Crystal	Symmetry	System	Functional	EA [eV]
rutile GeO2	P42/mnm	(110) surface, 15.7 Å film	HSE06@PBE	6.01